DFT results

crystal & space group & system & functional & remark & e²qQ/h for ¹⁷O [MHz] & Voronoi spin population of the atom [electrons] \\
\hline
monoclinic HfO$_2$ & - & $\mathrm{Y_{Hf}}$–$\mathrm{Cu_{i}}$ complex, charge -1, spin 1/2, about C1 symmetry, nucleus: O with 4 Hf at 2.10 to 2.32 Å, 2.88 Å from the atom with the most spin & r2SCAN on HSE06 geometries & this charge is never the stable one & -0.54 & 0.064 \\
monoclinic ZrO$_2$ & - & $\mathrm{N_{O}}$–$\mathrm{Ta_{Zr}}$ complex, charge +1, spin 1/2, on the O site with 3 Zr at a mean 2.09 Å, about C1 symmetry, nucleus: O with 1 Ta at 1.93 Å and 2 Zr at 2.17 to 2.24 Å, 2.67 Å from the atom with the most spin & r2SCAN on HSE06 geometries & this charge is never the stable one & -1.43 & 0.063 \\
alpha-Al$_2$O$_3$ & R$\bar{3}$c, No. 167 & $\mathrm{C_{Al}}$–$\mathrm{Zr_{Al}}$ complex, charge +1, spin 1/2, about C3 symmetry, nucleus: O with 1 C at 1.39 Å and 3 Al at 1.96 to 2.21 Å, 1.39 Å from the atom with the most spin, mean of 3 alike & r2SCAN on HSE06 geometries & this charge is never the stable one & -9.24 & 0.062 \\
beta-Ga$_2$O$_3$ & - & $\mathrm{Ca_{Ga}}$–$\mathrm{F_{O}}$ complex, charge +1, spin 1/2, on the O site with 3 Ga at a mean 1.91 Å and the Ga site with 6 O at a mean 2.00 Å, about C1 symmetry, nucleus: O with 2 Ga at 1.90 to 2.07 Å and 1 Ca at 2.31 Å, with the most spin & r2SCAN on HSE06 geometries & - & -11.1 & 0.703 \\